Calculated properties

When randomly placed F atoms on Si sites in NiSi2 [Fm-3m] (5.8 per 100 lattice sites, or 9% of the Si sites) is calculated with PBEsol (remark: many defects may have changed form on relaxing; not fully relaxed), the typical distance from F to the nearest F is 2.80 Å, the typical distance from F to the nearest Ni is 2.08 Å, the typical distance from F to the nearest Si is 1.75 Å, the typical distance from Ni to the nearest Ni is 3.66 Å, the typical distance from Ni to the nearest Si is 2.28 Å and the typical distance from Si to the nearest Si is 2.62 Å.

We ran PBEsol on fluorine atoms randomly occupying molybdenum lattice sites in Mo (molybdenum) [Im-3m] (12.0 defects per 100 lattice sites) (remark: the lattice partly rebuilt itself on relaxing) and found that its typical distance from F to the nearest F is 2.36 Å, its typical distance from F to the nearest Mo is 2.14 Å and its typical distance from Mo to the nearest Mo is 2.62 Å.